InP, H interstitial complexed with a P-on-In antisite, charge +1 / r2SCAN (remark: such values missed their lab check, which had only other elements; one k-point can split like atoms by about 0.3 eV) / P 2p binding energy shift relative to defect-free bulk in the initial-state approximation (single atom 0.9 Å from the defect centre): 0.17 eV / P 2p binding energy shift relative to defect-free bulk in the initial-state approximation (single atom 2.3 Å from the defect centre): 1.86 eV / ΔEB(In 3d) relative to the perfect crystal (initial state, mean of 3 atoms 2.8 Å from the defect centre): 0.14 eV / ΔEB(P 2p) relative to the perfect crystal (initial state, mean of 3 atoms 3.8 Å from the defect centre): 0.94 eV / ΔEB(P 2p) relative to the perfect crystal (initial state, mean of 3 atoms 4.5 Å from the defect centre): 0.10 eV / ΔEB(In 3d) relative to the perfect crystal (initial state, mean of 5 atoms 4.7 Å from the defect centre): 0.43 eV